Calculated properties

CHCHCCHC adsorbed on the Ir (100) facet was studied in RPBE//rev-vdW-DF2 (remark: the same calculation in rev-vdW-DF2 missed its lab check), where its formation energy ΔE_f with respect to gaseous CH4 and H2 equals 5.93 eV.
Ni(tmeda)(C2H5)Cl adsorbed on Al-terminated NiAl(100) (tmeda: tetramethylethylenediamine) was studied in optB88-vdW//rev-vdW-DF2 (remark: the same calculation in rev-vdW-DF2 missed its lab check; a bond is so stretched that an adsorbate may be little more than its pieces; a pose with a barely broken bond is lower; some starts fell apart, so it may be short-lived), where its E_f [Ni(s)/CH4(g)/NH3(g)/HCl(g)/H2(g) references] equals 4.31 eV.